First-principles data

α-AlF3(01-12) with an added AlF3 monomer, added Al atom (originally bonded to 5 F) carrying 1 dmae (the surface has 1 F fewer; dmae = 2-dimethylaminoethoxide), 1.92 nm² supercell by r2SCAN+rVV10 -> Bader charge of the Al atom 2.61 e, net Bader charge of all ligands -0.74 e, Al atom outward displacement -0.41 Å, shortest Al-surface bond distance, d_min 1.80 Å, residual coordination number of the Al atom to the surface 4
Ti_4 on tetragonal W2N (β-Mo2N type), clean (001) surface, most stable structure located, not reacted with the substrate by DFT-PBEsol (remark: the same calculation in r2SCAN+rVV10 missed its lab check; the intact adatom is only metastable; rests on an intact structure that is metastable against reacting with the surface; the surface is metastable, as it has a lower form) -> binding energy per atom relative to isolated adatoms (positive = bound) 0.50 eV, energy to remove one atom from the cluster as an isolated adatom 1.17 eV
OH- and NH-covered beta-phase Si3N4(0001) (6.0 and 6.0 per nm², respectively), C atom (bonded to H, 2 C and Mg; one of 10 alike) of intact adsorbed MgCp2, at a coverage of 0.67/nm² by r2SCAN ΔSCF on r2SCAN+rVV10 geometries (remark: its lab check passed, but had no case like this; the surface is metastable, as it has a lower form) -> C 1s core ionization energy (relative to the vacuum level of the surface with no adsorbate, calibrated using one experimental peak) 288.88 eV
wz-ZnS with a cation-site Ca concentration of 4.17%, σ = 0, single SQS configuration, Zn46Ca2S48 by DFT-PBEsol (remark: not checked against measurements) -> c-axis longitudinal speed of sound under open-circuit conditions 5.72 km/s
clean Si(100)-p(2×2) surface with asymmetric dimers, C atom (bonded to 3 H and C; one of 2 alike) of intact adsorbed acetylacetone (enol), at a coverage of 0.85/nm² by PBEsol ΔSCF on r2SCAN+rVV10 geometries (remark: not checked against measurements; at best metastable, as a reacted form is lower) -> core-level shift of C 1s with respect to the C bonded to 3 H and C in gaseous acetylacetone, averaged over 2 such atoms -1.37 eV
gallium phosphide (GaP), substitutional Sn impurity at the P site (SnP), most stable configuration of each charge state by DFT-HSE06 (remark: the spin is unsure; not checked against measurements) -> lowest principal value of the elastic dipole tensor for q = +1, E_F = E_VBM (positive = expansive) 7.0 eV, intermediate principal component of the defect elastic dipole in charge state +1, Fermi energy at the valence-band maximum, positive for a defect that expands the host 7.0 eV, elastic dipole tensor, max. principal value (q = +1, E_F at VBM, > 0 for expansion) 13.9 eV
adsorbate-free β-Ga2O3(010), surface Ga atom (bonded to 3 O, and to N of the adsorbate; 0.2 Å below the adsorbate-free surface's top heavy atom; one of 3 alike) beside intact adsorbed HfCp(NMe2)3, at a coverage of 0.73/nm² by HSE06 ΔSCF on r2SCAN+rVV10 geometries (remark: its lab check passed, but had no case like this; the surface is metastable, as it has a lower form; partly dissociated, with a bond stretched by over 18%; a bond of the surface opens) -> Ga 2p3/2 chemical shift referenced to the substrate's own Ga 2p3/2 line -0.14 eV
bare (001)-oriented monoclinic ZrO2 surface, ordered monolayer of the phosphonic acid C6H7O3P (R-PO(OH)2 → RPO3H* + H*, R = phenyl, H* on a surface anion), molecular coverage 2.48 nm⁻², 2 per periodic cell by rev-vdW-DF2 (remark: this kind of calculation missed its lab check; such tilts were far too large; protons moved, so the layer isn't quite the equation's product; includes a rearrangement of the surface) -> tail tilt ⟨θ⟩ from the surface normal 22 degrees
IGZO (InGaZnO4) (P2/m, monoclinic), substitutional Sn impurity at the Ga site paired with a substitutional N impurity at the O site (SnGa–NO), cation-ordered cell, O site with 2 Ga + 2 Zn neighbours and average bond length 2.03 Å, M = 1 μB at charge +3, M = 0 μB at charge +2 by DFT-HSE06 (remark: one charge is never the lowest (negative U); the pair isn't bound at some charges; such barriers missed their lab check, and real ones can be far lower) -> classical activation energy for electron capture at charge +3, from the CC diagram 0.18 eV, ΔE_b for e⁻ capture (Marcus), initial charge state +3 0.24 eV, classical barrier to hole trapping by the defect in charge state +2, from configuration-coordinate curves 0.10 eV, Marcus-theory energy barrier to hole capture, initial charge +2 0.10 eV
borosilicate glass with an atomic ratio B:Si = 4:15 (modeled as Si30B8O72), one H2O molecule, deepest energy well in a single cell, centered 2.04 Å from the closest atom of the undisturbed matrix, with a closest contact of 1.63 Å between O and B by rev-vdW-DF2 on r2SCAN+rVV10 geometries (remark: not checked against measurements; the glass is a bond-switching model) -> incorporation energy E_inc (free-gas reference, negative means bound) -0.78 eV
alpha-Al2O3 (R-3c), Ca on Al's site, charge +1, spin 1, about C1 symmetry, nucleus: O with 3 Al at 1.86 to 1.95 Å, 1 O at 2.14 Å and 1 Ca at 2.16 Å, 2.14 Å from the atom with the most spin by r2SCAN on HSE06 geometries (remark: in a test radical the isotropic part was over 25% off the all-electron value) -> ¹⁷O hyperfine coupling (A_xx + A_yy + A_zz)/3 -39.7 MHz, axial component of the ¹⁷O hyperfine tensor, (A∥ − A_iso)/2 -33.9 MHz
aminated monoclinic HfO2(001) with 3.8 × 10¹⁴ cm⁻² bridging NH2 and 3.8 × 10¹⁴ cm⁻² bridging OH, O atom (in C5HF6O2; bonded to C, and to Hf of the surface) of reacted hexafluoroacetylacetone (enol) (split into C5HF6O2 (on Hf) and H (on O)), at a coverage of 0.95/nm² by r2SCAN ΔSCF on r2SCAN+rVV10 geometries (remark: its lab check passed, but had no case like this; the surface is metastable, as it has a lower form; other products may be lower) -> O 1s core ionization energy (relative to the vacuum level of the surface with no adsorbate, calibrated using one experimental peak) 536.40 eV, O 1s chemical shift referenced to the substrate's own O 1s line 1.69 eV, initial-state component of the O 1s binding energy shift with respect to the substrate line 0.98 eV, final-state (screening) contribution to the O 1s binding energy shift from the substrate line 0.71 eV
amorphous oxide with a metal composition of In:Ga:Zn = 1:1:2, O atom (bonded to 1 In and 2 Ga; 3.09 Å from the defect) at an O vacancy holding one H (charge -1; as H on metal; the missing O was bonded to 2 Ga and 1 Zn; nearest metals Ga at 1.5 Å, Ga at 1.7 Å, Zn at 2.1 Å, Zn at 3.2 Å and Zn at 3.4 Å) by HSE06 on r2SCAN geometries (remark: such values missed their lab check; a learned potential made the glass; metals trap two of the electrons, and in HSE06 such forms are almost never as stable as charge +1) -> NQCC C_Q for ¹⁷O 5.41 MHz
Al(N(CH3)2)(acac) adsorbed on Al-terminated Ni2Al3(10-11), acac: acetylacetonate by RPBE//rev-vdW-DF2 (remark: the same calculation in rev-vdW-DF2 missed its lab check) -> formation energy w.r.t. Al(s) + CH4(g) + H2O(g) + NH3(g) + H2(g) 5.95 eV
gallium nitride (GaN), substitutional Rh impurity at the Ga site (RhGa), charge +1, spin 1/2, about C1 symmetry, nucleus: N with 3 Ga at 1.94 to 1.98 Å and 1 Rh at 2.00 Å, 2.0 Å from the atom with the most spin by DFT-HSE06 -> ¹⁴N HFC principal value A_ii (lowest in magnitude) 13.9 MHz, nitrogen-14 hyperfine interaction tensor eigenvalue with the middle absolute value 15.3 MHz, principal ¹⁴N hyperfine coupling constant of largest magnitude 41.4 MHz, part of the ¹⁴N hyperfine constant a_iso due to core-electron spin polarization -8.08 MHz
AuAl2 (Fm-3m), Nb on Au's site, rich limits set by the pure elements or spontaneous vacancies, ignoring other compounds by PBEsol on r2SCAN geometries (remark: not checked against measurements) -> dissolution energy of Nb from bulk Nb (Au-rich) 3.94 eV, dissolution energy of Nb from bulk Nb (Al-rich) 2.58 eV